## ordered Ta<sub>0.5</sub>Nb<sub>0.5</sub>C(11-20) surface (space group P-6m2, No. 187), 4.5 Å film
RPBE results
vacuum work function: 3.37 eV